formula; symmetry; case; theory; remark; result; expt.
Ca2MnI6; -; Br substituting for I in a sheet, 1 in 24; r²SCAN; -; "M_tot per cell 20 Bohr magnetons; maximum spin magnetic moment on a single atom 4.665 Bohr magnetons"; -
BaPdAg2Ga4; R-3m; (10-10) surface, 3.8 Å film; PBEsol; doubtful; DOS within ~0.2 eV of E_F 0.559 states/eV per atom; -
beta-BeO; -; -; PBEsol; -; "photon energy at which the absorption coefficient reaches 10 μm⁻¹ 7.798 eV; reflectance at 589 nm 7.459 %; 589 nm refractive index 1.751; k (589 nm) 0.000; 193 nm refractive index 1.949; k (193 nm) 0.000"; BeO (hexagonal, P63mc): refractive index = 1.72 (at 589 nm)
Ge2NiRu3SiZr2; Pm, #6; -; LAK; -; computed energy band gap 0.00 eV; -
Mg2ScZn; I4/mmm; Ta substituting for Sc, 1 in 10; r²SCAN; -; "lattice parameter along the a axis 4.549 Å; c-axis lattice parameter 15.39 Å; ⟨d_NN⟩ (dopant site, 4-fold coordination) 2.718 Å; relative change in mean atomic volume -1.456 %"; -
MoSi2; Pnma; (001) surface, 4.2 Å film; HSE06; -; E_vac − E_F 3.82 eV; MoSi2 (I4/mmm): work function = 4.73 eV
Mn2FePtNi2 intermetallic; P4mm, #99; -; r²SCAN; -; magnetic moment 2.15 μ_B/atom; -
CoPd intermetallic; P-6m2, #187; (11-20) slab, slab thickness = 4.0 Å; PBEsol; -; computed energy band gap 0.00 eV; bulk Pd0.5Co0.5 (alloy): band gap = 0 eV (metallic, no gap)
Sc4NiCu3; P4/mmm; -; PBEsol; -; "C33 147.9 GPa; C44 51.40 GPa; VRH Poisson's ratio 0.311; longitudinal sound velocity v_l (polycrystalline) 5.443 km s⁻¹; transverse wave speed c_T in a polycrystalline solid 2.853 km s⁻¹; Debye temperature from elastic constants 375.5 K"; -
Fe2Co intermetallic; P-6m2, #187; (11-20) slab, slab thickness = 3.6 Å; r²SCAN; -; E_vac − E_F 3.74 eV; -
CI2Y2; R-3m, #166; free-standing 2D crystal, 2L; vdW-DF2; -; CBM effective mass 0.34 m₀; -
magnesium rhodium gallium boride (Mg2Rh5GaB2); P4/mbm, #127; tin substituting for gallium, substituted fraction x = 1/4; r²SCAN; -; substitutional energy 0.76 eV; -